Computed values

compound; symmetry; theory; result
Y2ScNi2Bi5; I-42d; r2SCAN+rVV10; net magnetization 0.0 Bohr magnetons per atom
Fe3NS2; Cmc21; r2SCAN; compression modulus 91 GPa
α-TeO2; P41212; diffusion Monte Carlo on cohesion (with LDA's fixed nodes, against r2SCAN+rVV10); DMC correction to the cohesive energy -0.35 eV per atom
Al3O4; C2/m; r2SCAN; "ρ 3.31 g cm⁻³; formation energy with respect to competing phases 53 meV/atom; atomisation energy per atom 6.26 eV per atom; Fermi-level density of states 0.03 per eV per atom"